At the r²SCAN+rVV10//rev-vdW-DF2 level, BH3(ads) → BH2(ads) + H(ads) on Mo(110) at a Cl precoverage of 5.3 nm⁻² (cell cross-section 1.12 nm^2) (remark: the same calculation in rev-vdW-DF2 missed its lab check on clean surfaces' barriers) shows an Ea from the adsorbed reactant of 0.31 eV and a ΔETS relative to the clean surface (gas-phase reference for both) of 0.55 eV.